NbV3C2 (Imma), (211) surface by r²SCAN → vacuum work function 3.45 eV
CaCo2Ge2 (I4/mmm, No. 139), (116) surface plane by r²SCAN → vacuum work function 3.82 eV
Ni2Co3O8 (C2/m, No. 12), (001) surface plane by r²SCAN → vacuum work function 5.36 eV
Zr2Ni6Cu (C2/m, No. 12), (021) surface plane, spin-unpolarized by r²SCAN → vacuum work function 4.28 eV